Simulation summary

InGaZnO4 in the amorphous state, O atom (bonded to 1 In, 1 Ga and 2 Zn; to 1 Ga and 3 Zn without the defect; 2.51 Å from the defect) at interstitial H (charge -1; as H on metal; nearest metals Ga at 1.7 Å, Zn at 1.7 Å, Zn at 2.7 Å, Ga at 3.3 Å and Ga at 3.3 Å) by r²SCAN (remark: such values missed their lab check; a learned potential made the glass; usually not the lowest form at this charge; includes a lasting rearrangement of the glass) -> ¹⁷O quadrupolar coupling constant C_Q -1.89 MHz, quadrupole asymmetry parameter η 0.70
amorphous In-Ga oxide (In:Ga = 2:1), O atom (bonded to 2 In and 1 Ga; 3.69 Å from the defect) at interstitial H (charge -1; as a hydroxyl; nearest metals In at 2.6 Å, In at 2.8 Å, In at 2.8 Å, In at 2.8 Å and Ga at 2.8 Å) by LAK on r²SCAN geometries (remark: such values missed their lab check; a learned potential made the glass; metals trap two of the electrons, and in HSE06 such forms are almost never as stable as charge +1; includes a lasting rearrangement of the glass) -> ¹⁷O quadrupolar coupling constant C_Q 4.50 MHz
amorphous oxide with a metal composition of In:Ga:Zn = 2:1:3, O atom (bonded to 2 In and 2 Zn; 2.79 Å from the defect) at an O vacancy with one H 3.7 Å away (charge +1; as H on metal; the missing O was bonded to 3 In and 2 Zn; the metals nearest to the vacant site are Zn at 2.2 Å, In at 2.2 Å, In at 2.3 Å, In at 2.5 Å and Zn at 2.5 Å) by r²SCAN (remark: such values missed their lab check; a learned potential made the glass) -> ¹⁷O quadrupolar coupling constant C_Q -3.27 MHz, quadrupole asymmetry parameter η 0.84
non-crystalline Ga-Zn oxide of metal composition Ga:Zn = 5:1, O atom (bonded to 4 Ga; 3.78 Å from the defect) at an O vacancy holding two H (charge +2; as one H on metal and a hydroxyl; the missing O was bonded to 3 Ga; nearest metals Ga at 1.8 Å, Ga at 2.0 Å, Ga at 2.2 Å, Ga at 3.1 Å and Zn at 3.6 Å) by LAK on r²SCAN geometries (remark: such values missed their lab check; a learned potential made the glass) -> ¹⁷O quadrupolar coupling constant C_Q 1.72 MHz
amorphous Ga-Zn oxide (Ga:Zn = 2:1), O atom (neighbours Ga at 1.84 Å (which has 4 O), Ga at 1.87 Å (3 O), Zn at 1.95 Å (4 O); 2.62 Å from the defect) at an O vacancy holding two H (charge 0; as two H on metals; the missing O was bonded to 2 Ga and 1 Zn; nearest metals Ga at 1.7 Å, Ga at 1.9 Å, Zn at 2.0 Å, Zn at 3.0 Å and Ga at 3.1 Å) by HSE06 on r²SCAN geometries (remark: such values missed their lab check; a learned potential made the glass) -> ¹⁷O quadrupolar coupling constant C_Q 5.31 MHz, quadrupole asymmetry parameter η 0.70
amorphous oxide with a metal composition of In:Ga:Zn = 1:4:1, O atom (bonded to 3 Ga; 2.78 Å from the defect) at an O vacancy (charge +2; the missing O was bonded to 2 Ga and 1 Zn; nearest metals Ga at 2.2 Å, Zn at 2.5 Å, Ga at 2.9 Å, Ga at 3.0 Å and Ga at 3.2 Å) by r²SCAN (remark: such values missed their lab check; a learned potential made the glass; includes a lasting rearrangement of the glass) -> ¹⁷O quadrupolar coupling constant C_Q 6.67 MHz, quadrupole asymmetry parameter η 0.42
amorphous oxide with a metal composition of In:Ga:Zn = 1:2:1, O atom (bonded to 2 Ga and 1 Zn; 3.19 Å from the defect) at an O vacancy (charge +2; the missing O was bonded to 1 In, 1 Ga and 1 Zn; nearest metals Zn at 2.5 Å, In at 2.8 Å, Ga at 2.9 Å, Ga at 3.2 Å and Zn at 3.3 Å) by HSE06 on r²SCAN geometries (remark: such values missed their lab check; a learned potential made the glass) -> ¹⁷O quadrupolar coupling constant C_Q 3.91 MHz
Ga2O3 in the amorphous state, O atom (bonded to 3 Ga; 2.99 Å from the defect) at an O vacancy holding one H (charge -1; as H on metal; the missing O was bonded to 3 Ga; nearest metals Ga at 1.5 Å, Ga at 1.7 Å, Ga at 2.0 Å, Ga at 3.1 Å and Ga at 3.3 Å) by LAK on r²SCAN geometries (remark: such values missed their lab check; a learned potential made the glass; metals trap two of the electrons) -> ¹⁷O quadrupolar coupling constant C_Q 5.08 MHz
amorphous In-Ga oxide (In:Ga = 1:5), O atom (bonded to 3 Ga; 3.77 Å from the defect) at an O vacancy holding two H (charge +2; as one H on metal and a hydroxyl; the missing O was bonded to 3 Ga; nearest metals Ga at 1.9 Å, Ga at 1.9 Å, Ga at 3.1 Å, Ga at 3.8 Å and Ga at 3.9 Å) by LAK on r²SCAN geometries (remark: such values missed their lab check; a learned potential made the glass) -> ¹⁷O quadrupolar coupling constant C_Q 4.00 MHz
non-crystalline In-Ga oxide of metal composition In:Ga = 3:1, O atom (bonded to 2 In and 1 Ga at 1.84 to 2.25 Å), quenched structure 6, no defects by LAK on r²SCAN geometries (remark: such values missed their lab check; a learned potential made the glass) -> ¹⁷O quadrupolar coupling constant C_Q 3.99 MHz
non-crystalline In-Ga oxide of metal composition In:Ga = 1:1, O atom (bonded to 2 In and 1 Ga; 3.10 Å from the defect) at an O vacancy holding two H (charge +2; as one H on metal and a hydroxyl; the missing O was bonded to 3 In and 1 Ga; nearest metals In at 2.0 Å, In at 2.2 Å, Ga at 2.4 Å, In at 2.8 Å and In at 3.8 Å) by LAK on r²SCAN geometries (remark: such values missed their lab check; a learned potential made the glass) -> ¹⁷O quadrupolar coupling constant C_Q 4.37 MHz
non-crystalline In-Ga oxide of metal composition In:Ga = 1:2, O atom (bonded to 3 Ga; 3.49 Å from the defect) at interstitial H (charge -1; as a hydroxyl; nearest metals Ga at 2.4 Å, In at 2.8 Å, Ga at 2.9 Å, Ga at 3.1 Å and Ga at 3.4 Å) by HSE06 on r²SCAN geometries (remark: such values missed their lab check; a learned potential made the glass; metals trap two of the electrons, and in HSE06 such forms are almost never as stable as charge +1) -> ¹⁷O quadrupolar coupling constant C_Q 6.27 MHz
amorphous oxide with a metal composition of In:Ga:Zn = 2:3:1, O atom (bonded to 1 In, 1 Ga and 2 Zn; 3.53 Å from the defect) at interstitial H (charge +1; as a hydroxyl; nearest metals Ga at 2.5 Å, In at 2.6 Å, Ga at 2.7 Å, In at 2.9 Å and Ga at 2.9 Å) by HSE06 on r²SCAN geometries (remark: such values missed their lab check; a learned potential made the glass) -> ¹⁷O quadrupolar coupling constant C_Q 2.25 MHz
amorphous In-Zn oxide (In:Zn = 2:1), O atom (bonded to 4 In and 1 Zn; 3.06 Å from the defect) at interstitial H (charge -1; as H on metal; nearest metals In at 1.9 Å, In at 1.9 Å, In at 2.5 Å, In at 3.1 Å and In at 3.4 Å) by LAK on r²SCAN geometries (remark: such values missed their lab check; a learned potential made the glass; the structure isn't a minimum in HSE06; usually not the lowest form at this charge; includes a lasting rearrangement of the glass) -> ¹⁷O quadrupolar coupling constant C_Q -1.42 MHz
amorphous oxide with a metal composition of In:Ga:Zn = 5:1:6, O atom (bonded to 2 In and 2 Zn; 3.01 Å from the defect) at an O vacancy with one H 2.7 Å away (charge -1; as H on metal; the missing O was bonded to 1 In and 3 Zn; the metals nearest to the vacant site are Zn at 1.6 Å, Zn at 1.8 Å, In at 2.0 Å, Zn at 2.2 Å and Zn at 3.1 Å) by r²SCAN (remark: such values missed their lab check; a learned potential made the glass; it may ionize in a larger cell; metals trap two of the electrons, and in HSE06 such forms are almost never as stable as charge +1) -> ¹⁷O quadrupolar coupling constant C_Q 2.12 MHz, quadrupole asymmetry parameter η 0.41
amorphous In-Zn oxide (In:Zn = 1:2), O atom (bonded to 2 In and 2 Zn; to 2 In and 1 Zn without the defect; 3.63 Å from the defect) at an O vacancy with one H 4.2 Å away (charge -1; as H on metal; the missing O was bonded to 2 In and 2 Zn; the metals nearest to the vacant site are In at 1.6 Å, Zn at 2.0 Å, Zn at 2.5 Å, In at 3.1 Å and Zn at 3.3 Å) by r²SCAN (remark: such values missed their lab check; a learned potential made the glass; it may ionize in a larger cell; metals trap two of the electrons, and in HSE06 such forms are almost never as stable as charge +1) -> ¹⁷O quadrupolar coupling constant C_Q -2.96 MHz, quadrupole asymmetry parameter η 0.56
non-crystalline Ga-Zn oxide of metal composition Ga:Zn = 1:5, O atom (bonded to 1 Ga and 3 Zn; to 1 Ga and 2 Zn without the defect; 3.15 Å from the defect) at interstitial H (charge -1; as a hydroxyl; nearest metals Zn at 2.2 Å, Zn at 2.4 Å, Zn at 2.4 Å, Zn at 2.4 Å and Zn at 2.8 Å) by HSE06 on r²SCAN geometries (remark: such values missed their lab check; a learned potential made the glass; it may ionize in a larger cell; metals trap two of the electrons, and in HSE06 such forms are almost never as stable as charge +1; includes a lasting rearrangement of the glass) -> ¹⁷O quadrupolar coupling constant C_Q 3.36 MHz
amorphous In-Ga-Zn oxide (In:Ga:Zn = 3:1:1), O atom (bonded to 3 In and 1 Zn; 3.78 Å from the defect) at interstitial H (charge +1; as a hydroxyl; nearest metals In at 2.6 Å, Ga at 2.7 Å, In at 2.7 Å, In at 2.9 Å and In at 3.0 Å) by HSE06 on r²SCAN geometries (remark: such values missed their lab check; a learned potential made the glass) -> ¹⁷O quadrupolar coupling constant C_Q 2.51 MHz